{"compound": "ZnBeSn2N4", "space_group": "I-4", "method": "r²SCAN", "net magnetic moment [μB/atom]": 0.0}